compound & system & theory & remark & stable charge with the Fermi level at the VBM of amorphous La2O3 [e] & stable charge with the Fermi level at the CBM of amorphous La2O3 [e] \\
\hline
oxygen vacancy near the a-La$_{2}$O$_{3}$/a-SiO$_{2}$ interface & a-SiO$_{2}$ side, 3.3 Å from interface 1, site with 2 Si nearest neighbors & HSE06 hybrid DFT & one site in one model; shallow levels aren't counted & 2 & -2 \\
H-decorated O vacancy near the interface of amorphous La$_{2}$O$_{3}$ on amorphous HfO$_{2}$ & 0.5 angstroms inside the HfO$_{2}$ (amorphous) from interface 1 & HSE06 hybrid DFT & one site in one model; shallow levels aren't counted; the passivant doesn't stay bonded at the defect; includes a wider rearrangement of the stack & 3 & -1 \\